Computed values

According to HSE06, CsLaIn2I6 in R3, no. 146 (under biaxial strain of -0.8% in the (0001) plane) has a theoretical band gap of 2.91 eV.